DFT results

Task: estimate the BEEF-vdW result for MnTaSe5 in P2_1/m (remark: not the ground state).
Answer: net magnetization 0.5 μB/atom

Q: What does DFT (PBEsol) give for MnHgSeTe in P3m1?
A: The net magnetization is 1.2 μB/atom.

Q: What does r2SCAN meta-GGA give for Ag3Cr in I4/mmm?
A: The net magnetization is 1.1 μB/atom.

Task: estimate the r2SCAN meta-GGA result for MnMoAs in P4/nmm (-3% uniaxial strain parallel to [100]).
Answer: net magnetization 0.0 μB/atom

Q: What does MN15-L give for Co4MnTi in F-43m (remark: doubtful)?
A: The net magnetization is 1.6 μB/atom.

Q: What does HSE06+D3 give for osmium tetrachloride in Cmmm (under biaxial strain of +2% in the (001) plane)?
A: The net magnetization is 0.0 μB/atom.

Q: What does DFT (PBEsol) give for Fe2CoPd in P-6m2?
A: The net magnetization is 1.8 μB/atom.

Q: What does HSE12s give for CrAsS2 in C2/m (on the lattice of CrSbS2)?
A: The net magnetization is 0.0 μB/atom.